First-principles data

1. LuHBr$_{2}$ (Immm): r2SCAN+rVV10 computed band gap 3.24 eV